- amorphous InGaZnO4 (cooled at 3 K/ps), Ga atom (bonded to 4 O at 1.82 to 1.86 Å), defect-free, quenched sample 5: LAK on r²SCAN geometries (remark: such values missed their lab check; a learned potential made the glass) ⁷¹Ga C_Q 5.8 MHz